Simulation summary

Within optB88-vdW//rev-vdW-DF2, the SiHCl<sub>3</sub>* → SiHCl<sub>2</sub>* + Cl* step on Si-terminated NiSi<sub>2</sub>(111) at a CH<sub>2</sub>CHCH<sub>2</sub> precoverage of 5.2 nm⁻² (slab area 1.15 × 10⁻¹⁴ cm² per cell) (remark: the same calculation in rev-vdW-DF2 missed its lab check on clean surfaces' barriers; the layer has a lower arrangement that the search missed; the surface itself rearranges; the search may have missed a lower arrangement of the layer; the barrier may be too low, as DFT didn't follow the whole path) is found to have a transition-state energy relative to the gas-phase reactant of 1.51 eV.
Within rev-vdW-DF2, *HCHO → *HCO + *H on C<sub>2</sub>H<sub>5</sub>*-precovered Ru(0001), 5.9 C<sub>2</sub>H<sub>5</sub>* nm⁻² (slab area 1.02 × 10⁻¹⁴ cm² per cell) (remark: this method missed its lab check on clean surfaces' barriers; any barrier to entering the layer is left out) is found to have a transition-state energy relative to the gas-phase reactant of -0.63 eV.
Within rev-vdW-DF2, AlH(CH<sub>3</sub>)<sub>2</sub>* → AlH(CH<sub>3</sub>)* + CH<sub>3</sub>* on Br-precovered, Al-terminated Al<sub>3</sub>Ta(110) (7.2 Br/nm²) (slab area 1.4 × 10⁻¹⁴ cm² per cell) (remark: this method missed its lab check on clean surfaces' barriers; the layer has a lower arrangement that the search missed; the surface itself rearranges; counts from the reactant's rearranged layer; the top may be too high, as its layer is in a higher form than the reactant's; may include a further rebuilding of the surface; any barrier to entering the layer is left out) is found to have a transition-state energy relative to the gas-phase reactant of -0.49 eV.
Within r2SCAN+rVV10//rev-vdW-DF2, the reaction (CH3)2NNH2* → CH3N(CH2)NH2* + H* on Mo(110) precovered with 5.3 Br per nm² (1.12 nm² cell) (remark: the same calculation in rev-vdW-DF2 missed its lab check on clean surfaces' barriers; any barrier to entering the layer is left out) is found to have a transition-state energy relative to the gas-phase reactant of -0.71 eV.
Within r2SCAN+rVV10//rev-vdW-DF2, Ti(CH<sub>3</sub>)Cl<sub>3</sub>* dissociation to Ti(CH<sub>3</sub>)Cl<sub>2</sub>* + Cl* over H-precovered (17.6 nm⁻²), Si-terminated C54-TiSi<sub>2</sub>(111) (slab area 1.36 × 10⁻¹⁴ cm² per cell) (remark: the same calculation in rev-vdW-DF2 missed its lab check on clean surfaces' barriers; the layer has a lower arrangement that the search missed; the barrier may be far too high, as the path may not begin at the reactant's lowest pose; the saddle has no imaginary mode on a rigid slab; the surface itself rearranges; the search may have missed a lower arrangement of the layer; may include a further rebuilding of the surface) is found to have a transition-state energy relative to the gas-phase reactant of 0.36 eV and a transition-state energy relative to that on the clean surface, both referenced to the gas phase of 0.64 eV.
the surface reaction SiI<sub>3</sub>OCH<sub>3</sub>* → CH<sub>3</sub>O* + SiI<sub>3</sub>* on the Si termination of HfSi(210) indexed with b < c < a was studied in r2SCAN+rVV10//rev-vdW-DF2 (remark: the same calculation in rev-vdW-DF2 missed its lab check; the path may rise further; it probably has a faster way to split; only an estimate, as no saddle converged), where its transition-state energy relative to the gas-phase reactant equals -2.39 eV.
the reaction Si3H8* → SiH3SiH2SiH2* + H* on Si-terminated MnP-type RhSi(011) (axes b < a < c) precovered with 4.4 PF3 per nm² (slab area 1.58 × 10⁻¹⁴ cm² per cell) was studied in r2SCAN+rVV10//rev-vdW-DF2 (remark: the same calculation in rev-vdW-DF2 missed its lab check on clean surfaces' barriers; the saddle has no imaginary mode on a rigid slab; any barrier to entering the layer is left out; the top lies below the separated reactants or products), where its transition-state energy relative to the gas-phase reactant equals -0.50 eV.
Within optB88-vdW//rev-vdW-DF2, *NH<sub>3</sub> → *NH<sub>2</sub> + *H on PF<sub>3</sub>*-precovered Ir(111), 2.9 PF<sub>3</sub>* nm⁻² (slab area 1.03 × 10⁻¹⁴ cm² per cell) (remark: the same calculation in rev-vdW-DF2 missed its lab check on clean surfaces' barriers; any barrier to entering the layer is left out) is found to have a transition-state energy relative to the gas-phase reactant of 0.04 eV.